When the (101) facet of orthorhombic RhO2 (space group Pnma, #62) is calculated with r2SCAN+rVV10, the surface energy is 1.1 J/m2.
When the (100) facet of triclinic CuCrO4 (space group P-1, #2) is calculated with r2SCAN+U+rVV10, the surface energy is 0.6 J/m2.
We ran DFT (r2SCAN) on the (001) surface of RbNaGe2O5 (space group P21/c) (another cut) and found that its surface energy is 0.4 J/m2.
We ran r2SCAN+rVV10 on the (101) facet of monoclinic Na4TiTeSe3 (space group P21, #4) and found that its surface energy is 0.3 J/m2.